1. Pt4Ag in R-3m: r²SCAN real permittivity ε′ at 633 nm -17, imaginary part of the dielectric function at 633 nm 19
2. orthorhombic AgYb in Pnma: r²SCAN real permittivity ε′ at 633 nm -11, imaginary part of the dielectric function at 633 nm 11
3. tetragonal Ga2In2Zn in P4/mbm: r²SCAN real permittivity ε′ at 633 nm -43, imaginary part of the dielectric function at 633 nm 22
4. trigonal Zn2AuPd2Sc in P-3m1: r²SCAN real permittivity ε′ at 633 nm -5.0, imaginary part of the dielectric function at 633 nm 8.8
5. Zr2Rh in Pnma: r²SCAN real permittivity ε′ at 633 nm 2.8, imaginary part of the dielectric function at 633 nm 20
6. PrCo2B2C in I4/mmm: r²SCAN real permittivity ε′ at 633 nm -1.4, imaginary part of the dielectric function at 633 nm 24
7. tetragonal Sn4Ir3MgSr2 in P-4m2: r²SCAN real permittivity ε′ at 633 nm -4.4, imaginary part of the dielectric function at 633 nm 11
8. tetragonal AuIrNi2 in P4/mmm: r²SCAN real permittivity ε′ at 633 nm -19, imaginary part of the dielectric function at 633 nm 24